First-principles data

Q: What does r2SCAN meta-GGA give for the (001) surface of Ho2NiSn6 (Cmmm) (ending in Ho2Sn2 over NiSn4 and, on the other side, ending in NiSn4 over Ho2Sn2)?
A: The average surface formation energy is 1.08 J/m2 and the mean direction-averaged surface stress (tensile positive) is 1.1 N/m.

Q: What does r2SCAN+U give for a (011)-oriented surface of Sr2InWO6 (P2_1/c, No. 14) (terminated by half a layer of In, with O beneath)?
A: The average surface formation energy is 0.43 J/m2, the lowest empty surface level below the bottom of the conduction band is 0.34 eV and the mean direction-averaged surface stress (tensile positive) is 1.0 N/m.